{"formula": "one nitrogen atom introduced into the amorphous Ti35Al15N50 structure", "case": "in one cell, at the highest saddle of the easiest endless path, with nearby atoms Al 1.87, Ti 1.87, Ti 2.30, Ti 2.36 Å away", "xc": "r2SCAN meta-GGA", "remark": "a learned potential made the glass", "Bader charge of N [e]": -1.74, "rough partial volume of N [Å³]": 6.3, "change in the cell's magnetic moment on adding N [μB]": -0.20, "largest displacement of a host atom (one of N) [Å]": 1.84}
{"formula": "clean Cu2O(111)", "case": "N atom (in C5H8N2; bonded to 3 C; one of 2 alike) of reacted 1,3-dimethylimidazol-2-ylidene (turned into C5H8N2O (with O from the slab, with no bond to the surface)), adsorbed at an areal density of 0.81/nm²", "xc": "r2SCAN on r2SCAN+rVV10 geometries", "remark": "another termination may be more stable; the surface is metastable, as it has a lower form; includes a rearrangement of the slab; other products may be lower", "Bader charge of N (ground state) [e]": -1.33}
{"formula": "β-Si3N4(10-10) slab terminated by 4.5 NH2 and 4.5 NH per square nanometer of surface", "case": "surface N atom (bonded to 3 H and Si; donating an H bond to Br, donating 2 H bonds to N; level with the adsorbate-free surface's top heavy atom) beside reacted HBr (split into Br (with no bond to the surface) and H (on N)), adsorbed at an areal density of 0.76/nm²", "xc": "r2SCAN on r2SCAN+rVV10 geometries", "remark": "other products may be lower", "Bader charge of N (ground state) [e]": -1.60, "Bader charge of N (with the core hole, counting its charge) [e]": -1.49}
{"formula": "hydroxyl-terminated monoclinic HfO2 (-111) (terminal OH: 2.3 nm⁻², bridging OH: 2.3 nm⁻², H2O: 2.3 nm⁻²)", "case": "N atom (bonded to 2 C, and to Hf of the surface) of intact adsorbed pyridine, adsorbed at an areal density of 0.76/nm²", "xc": "r2SCAN on r2SCAN+rVV10 geometries", "Bader charge of N (ground state) [e]": -1.35, "Bader charge of N (with the core hole, counting its charge) [e]": -1.21, "adsorbate's gain of Bader electrons with the core hole (which overstates the charge transfer)": 0.15}
{"formula": "OH-terminated amorphous Ta2O5 (4.7 OH nm⁻²)", "case": "N atom (in C12H29N3Ta; bonded to 2 C and Ta; one of 2 alike) of the adsorbed product of the step O-H* + Ta(NtBu)(NEt2)3 → O-Ta(NtBu)(NEt2)2* + HNEt2, adsorbed at an areal density of 0.79/nm²", "xc": "r2SCAN on r2SCAN+rVV10 geometries", "remark": "one small patch, and a learned potential made the glass; the surface is metastable, as it has a lower form; the product may have lower forms", "Bader charge of N (ground state) [e]": -1.26, "Bader charge of N (with the core hole, counting its charge) [e]": -1.18, "adsorbate's gain of Bader electrons with the core hole (which overstates the charge transfer)": 0.14, "range of the initial-state N 1s shifts over the like atoms (highest less lowest) [eV]": 0.07}
{"formula": "wurtzite AlN", "sg": "P63mc", "case": "Ge on Al's site next to Y on Al's site, charge +1", "xc": "r2SCAN meta-GGA", "Bader charge of N (one atom 1.2 Å from the defect's centre) [e]": -2.04, "Bader charge of N (one atom 2.4 Å from the defect's centre) [e]": -2.14, "Bader charge of N (one atom 2.5 Å from the defect's centre) [e]": -2.15, "Bader charge of N (mean over 2 atoms 2.7 Å from the defect's centre) [e]": -2.29, "Bader charge of N (one atom 3.3 Å from the defect's centre, the lower in value of 2 sorts there) [e]": -2.41, "Bader charge of N (one atom 3.3 Å from the defect's centre, the higher in value of 2 sorts there) [e]": -2.14}
{"formula": "bare, unpassivated (-111) surface of the monoclinic polymorph of ZrO2", "case": "N atom (bonded to 2 N, and to Zr of the surface) of intact adsorbed benzotriazole, adsorbed at an areal density of 0.75/nm²", "xc": "r2SCAN on r2SCAN+rVV10 geometries", "Bader charge of N (ground state) [e]": -0.12}
{"formula": "orthorhombic Hf0.5Zr0.5O2 between TiN(111) electrodes with 5.6 more O per nm²", "case": "N atom (bonded to 1 Si at 1.86 Å and 5 Ti at 2.10 to 2.45 Å; bonded to the added Si; 0.9 Å into the electrode from the electrode's outer plane that the polarization points towards) at Si on Ti's site (in the electrode's outer plane that the polarization points towards) in a stack", "xc": "r2SCAN meta-GGA", "remark": "one small model of the interface; the oxide has a head-to-head domain wall", "Bader charge of N (ground state) [e]": -2.01}